DFT results

## O4SnSr3 (space group P4/mmm)
r²SCAN results
net magnetization: 0.00 Bohr magnetons per atom

## PtSi4Zr4 (space group P21/c)
r²SCAN results
net magnetization: 0.00 Bohr magnetons per atom

## BeNi2Si2 (space group P-3m1)
r²SCAN results
net magnetization: 0.00 Bohr magnetons per atom

## InN4Sc3 (space group Pm-3m)
r²SCAN results
net magnetization: 0.00 Bohr magnetons per atom

## S19Sc12Sr (space group P63/mmc)
r²SCAN results
net magnetization: 0.00 Bohr magnetons per atom

## Co3IrS8Zn2 (space group R-3m)
r²SCAN results
net magnetization: 0.00 Bohr magnetons per atom

## Au3BaGaS4 (space group C2221)
r²SCAN results
net magnetization: 0.00 Bohr magnetons per atom

## MnRu3Si4 (space group Im-3m)
r²SCAN results
net magnetization: 0.00 Bohr magnetons per atom